First-principles data

According to LDA on r²SCAN+rVV10 geometries, a polar orthorhombic Hf0.5Zr0.5O2(001) thin film (space group Pca2_1) with silicon-terminated CoSi2(001) top and bottom electrodes shorted together (8 cation planes thick, ordered alloy, fluorite-type CoSi2 strained to fit the film, abrupt single-domain model, polarization counted from cubic fluorite, with 1/2 N added for each outermost cation at its top interface, polarized away from the top interface) (remark: not checked against measurements; the electrode is strained by up to 5.1%) has an electron barrier shift ΔΦe at the upper interface (nonstoichiometric minus stoichiometric) of -0.27 eV.

At the LDA on r²SCAN+rVV10 geometries level, a ferroelectric Pca2_1 Hf0.5Zr0.5O2(001) film sandwiched between Ti-terminated TiN(111) electrodes under short-circuit conditions (8 cation planes thick, ordered alloy, rock-salt TiN strained to fit the film, abrupt single-domain model, polarization counted from cubic fluorite, with 1/2 O removed and 1/2 F added for each outermost cation at its top interface, polarized away from the top interface) (remark: not checked against measurements; the film became distorted at an interface; the reference film became distorted at an interface) shows an electron barrier shift ΔΦe at the upper interface (nonstoichiometric minus stoichiometric) of -0.01 eV.